First-principles data

free pair of neutral osmium and gold atoms, lowest electronic state found, classical scattering, repulsive part of the potential, vs. center-of-mass energy / scalar-relativistic Hartree-Fock (remark: not checked against measurements) / σ_MT(E = 100 eV) 5.67 Å² / σ_MT(E = 300 eV) 3.74 Å² / σ_MT(E = 1000 eV) 2.26 Å² / σ_MT(E = 3000 eV) 1.33 Å²
free pair of neutral silicon and chromium atoms, lowest electronic state found, classical scattering, repulsive part of the potential, vs. center-of-mass energy / scalar-relativistic MP2 (remark: not checked against measurements) / σ_MT(E = 100 eV) 3.01 Å²
an isolated pair of neutral Ga and Xe atoms, lowest electronic state found, classical scattering by the repulsive part of the potential, by centre-of-mass energy / scalar-relativistic CCSD(T) (remark: not checked against measurements) / σ_MT(E = 100 eV) 4.89 Å² / σ_MT(E = 300 eV) 3.00 Å²
an isolated pair of neutral Ni and As atoms, lowest electronic state found, classical scattering by the repulsive part of the potential, by centre-of-mass energy / scalar-relativistic MP2 (remark: not checked against measurements; far from CCSD(T), as second order isn't enough) / σ_MT(E = 100 eV) 3.54 Å²
an isolated pair of neutral Zn atoms, lowest electronic state found, classical scattering by the repulsive part of the potential, by centre-of-mass energy / scalar-relativistic CCSD(T) (remark: not checked against measurements; less sure, as one determinant describes the pair poorly) / σ_MT(E = 300 eV) 2.29 Å²
free pair of neutral nickel and bismuth atoms, lowest electronic state found, classical scattering, repulsive part of the potential, vs. center-of-mass energy / scalar-relativistic CCSD(T) (remark: not checked against measurements; less sure, as one determinant describes the pair poorly) / σ_MT(E = 100 eV) 4.72 Å² / σ_MT(E = 300 eV) 3.07 Å²
an isolated pair of neutral Pd and Ir atoms, lowest electronic state found, classical scattering by the repulsive part of the potential, by centre-of-mass energy / scalar-relativistic ωB97M-V (remark: not checked against measurements) / σ_MT(E = 100 eV) 5.09 Å² / σ_MT(E = 300 eV) 3.39 Å² / σ_MT(E = 1000 eV) 2.03 Å² / σ_MT(E = 3000 eV) 1.15 Å²
free pair of neutral xenon and gold atoms, lowest electronic state found, classical scattering, repulsive part of the potential, vs. center-of-mass energy / scalar-relativistic MP2 (remark: not checked against measurements; less sure, as one determinant describes the pair poorly) / σ_MT(E = 1000 eV) 2.31 Å² / σ_MT(E = 3000 eV) 1.29 Å²
an isolated pair of neutral Cr and Ga atoms, lowest electronic state found, classical scattering by the repulsive part of the potential, by centre-of-mass energy / scalar-relativistic Hartree-Fock (remark: not checked against measurements) / σ_MT(E = 100 eV) 3.72 Å² / σ_MT(E = 300 eV) 2.19 Å² / σ_MT(E = 1000 eV) 1.10 Å² / σ_MT(E = 3000 eV) 0.572 Å²
an isolated pair of neutral H and B atoms, lowest electronic state found, classical scattering by the repulsive part of the potential, by centre-of-mass energy / scalar-relativistic r²SCAN (remark: not checked against measurements) / σ_MT(E = 100 eV) 0.352 Å² / σ_MT(E = 300 eV) 0.108 Å² / σ_MT(E = 1000 eV) 0.0222 Å²
free pair of neutral lithium and lutetium atoms, lowest electronic state found, classical scattering, repulsive part of the potential, vs. center-of-mass energy / scalar-relativistic LDA (remark: not checked against measurements) / σ_MT(E = 100 eV) 2.10 Å² / σ_MT(E = 300 eV) 1.11 Å² / σ_MT(E = 1000 eV) 0.501 Å² / σ_MT(E = 3000 eV) 0.213 Å²
free pair of neutral neon and phosphorus atoms, lowest electronic state found, classical scattering, repulsive part of the potential, vs. center-of-mass energy / scalar-relativistic Hartree-Fock (remark: not checked against measurements) / σ_MT(E = 100 eV) 2.22 Å² / σ_MT(E = 300 eV) 1.29 Å² / σ_MT(E = 1000 eV) 0.548 Å² / σ_MT(E = 3000 eV) 0.218 Å²